Computed values

When ZnAlON (Pmc21) is calculated with DFT (r2SCAN), the elastic compliance S11 at 0 K is 4.03 1/TPa, the elastic compliance S22 at 0 K is 4.88 1/TPa, the elastic compliance S33 at 0 K is 4.05 1/TPa, the elastic compliance S12 at 0 K is -1.39 1/TPa, the elastic compliance S13 at 0 K is -0.71 1/TPa and the elastic compliance S23 at 0 K is -1.39 1/TPa.

We ran r2SCAN+U+rVV10 on TiOBr (Pmmn) and found that its Ti–O nearest-neighbor distance is 1.96 Å and its Ti–Br nearest-neighbor distance is 2.56 Å.

When the oxygen 1s core state in pyrochlore Gd2Ti2O7 is calculated with hybrid DFT (HSE06), the binding energy relative to the valence band maximum is 526.30 eV.

When TiTaC2 (P4/mmm) (at 600 K) is calculated with DFT (r2SCAN), the phonon frequency at which cumulative κ_lat reaches 50% of the total is 104 cm⁻¹ and the phonon frequency at which cumulative κ_lat reaches 90% of the total is 284 cm⁻¹.

When CuAuSe4 (P21/m) is calculated with DFT (r2SCAN), the largest ωLO among the polar modes is 244 cm⁻¹.

When free carriers (electrons) in CsCl-type RbBr (Pm-3m) is calculated with r2SCAN with spin–orbit coupling, the S at carrier concentration 1e+18 cm⁻³ and T = 900 K is -493 μV/K, the S at carrier concentration 1e+19 cm⁻³ and T = 900 K is -298 μV/K and the S at carrier concentration 1e+20 cm⁻³ and T = 900 K is -125 μV/K.

When Ta3AsP6O24 (R3) is calculated with DFT (r2SCAN), the C15 is 2.2 GPa.

We ran DFT (r2SCAN) on KLaP4O12 (P21) and found that its square root of the per-axis mean-square displacement (MSD) of K at 298 K is 0.152 Å, its square root of the per-axis mean-square displacement (MSD) of La at 298 K is 0.079 Å, its square root of the per-axis mean-square displacement (MSD) of P at 298 K is 0.085 Å and its square root of the per-axis mean-square displacement (MSD) of O at 298 K is 0.119 Å.

When the O 1s core level of hexagonal SrNiO3 (P63/mmc) is calculated with hybrid DFT (HSE06), the binding energy relative to the valence band maximum is 526.44 eV.

When Ge2TeS2 (Cc) is calculated with r2SCAN with spin–orbit coupling, the undoped electrical conductivity over relaxation time along the best-conducting direction at 900 K is 0.0033 ×10¹⁸ per Ω m s, the undoped σ/τ along the second-best conducting axis at 900 K is 0.0020 ×10¹⁸ per Ω m s and the σ3/τ (undoped, 900 K) is 0.00065 ×10¹⁸ per Ω m s.

We ran HSE06 with spin–orbit coupling on Pb3SnTe4 (Pm-3m) and found that its intrinsic σ/τ at 300 K is 2.7 ×10¹⁸ per Ω m s, its intrinsic σ/τ at 600 K is 4.2 ×10¹⁸ per Ω m s and its intrinsic σ/τ at 900 K is 6.5 ×10¹⁸ per Ω m s.

When Bi2Ge2Te5 (R3m) is calculated with r2SCAN+rVV10 and r2SCAN, the conduction-band Fröhlich electron–phonon coupling constant is 0.232, the electron polaron binding energy is 3.2 meV, the electron-polaron mass m_pol is 0.23 mₑ and the average energy of the polar longitudinal-optic modes is 14 meV.